| formula | space group | case | functional | remark | result |
|---|---|---|---|---|---|
| cubic boron monoarsenide | - | substitutional Ga impurity at the B site, neutral | PBEsol (partly with r²SCAN force constants) + T-matrix and Boltzmann transport | the same calculation in r2SCAN missed its lab check | defect concentration for a 10% reduction in lattice thermal conductivity at room temperature 7e+17 cm^-3; defect concentration for a 50% reduction in lattice thermal conductivity at room temperature 8e+18 cm^-3 |
| diamond-cubic germanium | Fd-3m, cubic | substitutional O atom, charge -2, O relaxed off the site, like an interstitial beside a vacancy, no free-carrier scattering | r²SCAN + T-matrix and Boltzmann transport | this method missed its lab check on dopants that give free carriers; rough, as its electronic state depends on the k-points; rough, as an atom is too loosely held to be harmonic; sensitive to a small gap between the defect's levels | defect concentration for a 10% reduction in lattice thermal conductivity at room temperature 2.9e+18 cm^-3; defect concentration for a 50% reduction in lattice thermal conductivity at room temperature 5e+19 cm^-3 |
| beta-gallium sesquioxide | - | substitutional Sn impurity at the Ga site, octahedral Ga site, charge +1, no free-carrier scattering, averaged over directions | PBEsol (partly with r²SCAN force constants) + T-matrix and Boltzmann transport | the same calculation in r2SCAN missed its lab check on dopants that give free carriers; the defect's scattering is probably a little low | defect concentration for a 10% reduction in lattice thermal conductivity at room temperature 1.8e+20 cm^-3 |
| ZB gallium monoarsenide | - | substitutional Ag impurity at the Ga site, charge -2, no free-carrier scattering | HSE06 (partly with r²SCAN force constants) + T-matrix and Boltzmann transport | the same calculation in r2SCAN missed its lab check on dopants that give free carriers; the defect's scattering is probably a little low | defect concentration for a 10% reduction in lattice thermal conductivity at room temperature 5.9e+18 cm^-3; defect concentration for a 50% reduction in lattice thermal conductivity at room temperature 1.5e+20 cm^-3 |
| periclase (magnesium monoxide) | - | substitutional Cl impurity at the O site, charge +1, no free-carrier scattering | r²SCAN + T-matrix and Boltzmann transport | this method missed its lab check on dopants that give free carriers; the defect's scattering is probably a little low | defect concentration for a 10% reduction in lattice thermal conductivity at room temperature 4e+19 cm^-3; defect concentration for a 50% reduction in lattice thermal conductivity at room temperature 8.5e+20 cm^-3 |
| zinc-blende indium monophosphide | - | substitutional Er impurity at the In site, neutral | PBEsol (partly with r²SCAN force constants) + T-matrix and Boltzmann transport | the same calculation in r2SCAN missed its lab check | defect concentration for a 10% reduction in lattice thermal conductivity at room temperature 1.8e+18 cm^-3; defect concentration for a 50% reduction in lattice thermal conductivity at room temperature 4.5e+19 cm^-3 |
| alpha-aluminum(III) oxide | R-3c, rhombohedral | substitutional P impurity at the Al site, neutral, averaged over directions | HSE06 (partly with r²SCAN force constants) + T-matrix and Boltzmann transport | the same calculation in r2SCAN missed its lab check | defect concentration for a 10% reduction in lattice thermal conductivity at room temperature 4.1e+19 cm^-3; defect concentration for a 50% reduction in lattice thermal conductivity at room temperature 7.9e+20 cm^-3 |
| 4H-carborundum | P63mc, hexagonal | Mn interstitial defect, 4H polytype, charge +1, no free-carrier scattering, averaged over directions | PBEsol (partly with r²SCAN force constants) + T-matrix and Boltzmann transport | the same calculation in r2SCAN missed its lab check on dopants that give free carriers; the defect's scattering is probably a little low | defect concentration for a 10% reduction in lattice thermal conductivity at room temperature 7.1e+18 cm^-3; defect concentration for a 50% reduction in lattice thermal conductivity at room temperature 9.8e+19 cm^-3 |
| cubic diamond (carbon) | - | Cl interstitial defect, charge +1, no free-carrier scattering | r²SCAN + T-matrix and Boltzmann transport | this method missed its lab check on dopants that give free carriers | defect concentration for a 10% reduction in lattice thermal conductivity at room temperature 1.2e+18 cm^-3; defect concentration for a 50% reduction in lattice thermal conductivity at room temperature 1.5e+19 cm^-3 |
| cubic boron nitride | - | substitutional Fe impurity at the B site, neutral, 5 unpaired electrons | PBEsol (partly with r²SCAN force constants) + T-matrix and Boltzmann transport | the same calculation in r2SCAN missed its lab check; leaves out scattering by the defect's spin or reorientation | defect concentration for a 10% reduction in lattice thermal conductivity at room temperature 3.1e+18 cm^-3; defect concentration for a 50% reduction in lattice thermal conductivity at room temperature 6.1e+19 cm^-3 |
| zinc-blende boron monophosphide | F-43m, cubic | substitutional Ga impurity at the B site, neutral | PBEsol (partly with r²SCAN force constants) + T-matrix and Boltzmann transport | the same calculation in r2SCAN missed its lab check | defect concentration for a 10% reduction in lattice thermal conductivity at room temperature 1.4e+18 cm^-3; defect concentration for a 50% reduction in lattice thermal conductivity at room temperature 3.4e+19 cm^-3 |
| beta-trisilicon tetranitride | P63/m, hexagonal | substitutional C impurity at the Si site, neutral, averaged over directions | PBEsol (partly with r²SCAN force constants) + T-matrix and Boltzmann transport | the same calculation in r2SCAN missed its lab check; this method makes the pure crystal's conductivity far too high; a defect's relative effect may be much too large | defect concentration for a 10% reduction in lattice thermal conductivity at room temperature 3.3e+19 cm^-3; defect concentration for a 50% reduction in lattice thermal conductivity at room temperature 5.4e+20 cm^-3 |
| zinc-blende AlP | F-43m | H on P's site, neutral, H relaxed off the site, like an interstitial beside a vacancy | HSE06 (partly with r²SCAN force constants) + T-matrix and Boltzmann transport | the same calculation in r2SCAN missed its lab check | defect concentration for a 10% reduction in lattice thermal conductivity at room temperature 4e+18 cm^-3; defect concentration for a 50% reduction in lattice thermal conductivity at room temperature 5.3e+19 cm^-3 |
| diamond cubic elemental silicon | - | substitutional Rh atom, charge +1, no free-carrier scattering | r²SCAN + T-matrix and Boltzmann transport | this method missed its lab check on dopants that give free carriers | defect concentration for a 10% reduction in lattice thermal conductivity at room temperature 3.8e+18 cm^-3; defect concentration for a 50% reduction in lattice thermal conductivity at room temperature 8.1e+19 cm^-3 |
| monoclinic hafnium(IV) oxide | P21/c, monoclinic | substitutional Ta impurity at the Hf site, charge +1, no free-carrier scattering, averaged over directions | HSE06 (partly with r²SCAN force constants) + T-matrix and Boltzmann transport | the same calculation in r2SCAN missed its lab check on dopants that give free carriers; the defect's scattering is probably a little low; the change in the bonds probably reaches beyond the atoms calculated; the host's anharmonic force constants fit less well than usual | defect concentration for a 10% reduction in lattice thermal conductivity at room temperature 6e+20 cm^-3 |
| zinc-blende aluminium arsenide | - | substitutional F impurity at the As site, neutral, F relaxed off the site, like an interstitial beside a vacancy | PBEsol (partly with r²SCAN force constants) + T-matrix and Boltzmann transport | the same calculation in r2SCAN missed its lab check | defect concentration for a 10% reduction in lattice thermal conductivity at room temperature 3e+18 cm^-3; defect concentration for a 50% reduction in lattice thermal conductivity at room temperature 3.9e+19 cm^-3 |
| zinc-blende gallium(III) antimonide | - | substitutional Ge impurity at the Sb site, charge -1, no free-carrier scattering | PBEsol (partly with r²SCAN force constants) + T-matrix and Boltzmann transport | the same calculation in r2SCAN missed its lab check on dopants that give free carriers; the defect's scattering is probably a little low; the host's gap nearly or wholly closes in this functional | defect concentration for a 10% reduction in lattice thermal conductivity at room temperature 6.3e+19 cm^-3; defect concentration for a 50% reduction in lattice thermal conductivity at room temperature 9.5e+20 cm^-3 |
| wurtzite AlN | P63mc | Se on N's site, charge -1, no free-carrier scattering, averaged over directions | r²SCAN + T-matrix and Boltzmann transport | this method missed its lab check on dopants that give free carriers; the defect's scattering is probably a little low | defect concentration for a 10% reduction in lattice thermal conductivity at room temperature 2.5e+18 cm^-3; defect concentration for a 50% reduction in lattice thermal conductivity at room temperature 3.8e+19 cm^-3 |
| IGZO | R3m, rhombohedral | vacant In lattice site, ordered model, charge -3, no free-carrier scattering, averaged over directions | PBEsol (partly with r²SCAN force constants) + T-matrix and Boltzmann transport | the same calculation in r2SCAN missed its lab check on dopants that give free carriers; the defect's scattering is probably a little low; the real, disordered material conducts heat much less well; a lower structure may have been missed; this charge state may not be the stable one | defect concentration for a 10% reduction in lattice thermal conductivity at room temperature 1.7e+19 cm^-3; defect concentration for a 50% reduction in lattice thermal conductivity at room temperature 2.6e+20 cm^-3 |
| bromellite (beryllium monoxide) | - | substitutional Hf impurity at the Be site, charge +2, no free-carrier scattering, averaged over directions | r²SCAN + T-matrix and Boltzmann transport | this method missed its lab check on dopants that give free carriers; the defect's scattering is probably a little low; rough, as an atom is too loosely held to be harmonic | defect concentration for a 10% reduction in lattice thermal conductivity at room temperature 3.3e+18 cm^-3; defect concentration for a 50% reduction in lattice thermal conductivity at room temperature 4.7e+19 cm^-3 |
| cubic indium monoarsenide | F-43m, cubic | vacant In lattice site, charge -3, no free-carrier scattering | PBEsol (partly with r²SCAN force constants) + T-matrix and Boltzmann transport | the same calculation in r2SCAN missed its lab check on dopants that give free carriers; the defect's scattering is probably a little low; from a small supercell, whose images affect the defect strongly; the host's gap nearly or wholly closes in this functional; a lower structure may have been missed; this charge state may not be the stable one | defect concentration for a 10% reduction in lattice thermal conductivity at room temperature 2.4e+18 cm^-3; defect concentration for a 50% reduction in lattice thermal conductivity at room temperature 3.7e+19 cm^-3 |
| wurtzite indium mononitride | - | substitutional Ga impurity at the In site, neutral, averaged over directions | PBEsol (partly with r²SCAN force constants) + T-matrix and Boltzmann transport | the same calculation in r2SCAN missed its lab check; the host's gap nearly or wholly closes in this functional | defect concentration for a 10% reduction in lattice thermal conductivity at room temperature 1.2e+19 cm^-3; defect concentration for a 50% reduction in lattice thermal conductivity at room temperature 2.6e+20 cm^-3 |
| bixbyite diindium trioxide | Ia-3, cubic | substitutional N impurity at the O site, charge +3, 2 unpaired electrons, N relaxed off the site, no free-carrier scattering | HSE06 (partly with r²SCAN force constants) + T-matrix and Boltzmann transport | the same calculation in r2SCAN missed its lab check on dopants that give free carriers; the defect's scattering is probably a little low; leaves out scattering by the defect's spin or reorientation; rough, as an atom is too loosely held to be harmonic | defect concentration for a 10% reduction in lattice thermal conductivity at room temperature 1.4e+19 cm^-3; defect concentration for a 50% reduction in lattice thermal conductivity at room temperature 2.5e+20 cm^-3 |
| cubic gallium monophosphide | - | substitutional Hf impurity at the Ga site, charge +1, no free-carrier scattering | PBEsol (partly with r²SCAN force constants) + T-matrix and Boltzmann transport | the same calculation in r2SCAN missed its lab check on dopants that give free carriers; the defect's scattering is probably a little low; from a small supercell, whose images affect the defect strongly | defect concentration for a 10% reduction in lattice thermal conductivity at room temperature 7.3e+17 cm^-3; defect concentration for a 50% reduction in lattice thermal conductivity at room temperature 1.9e+19 cm^-3 |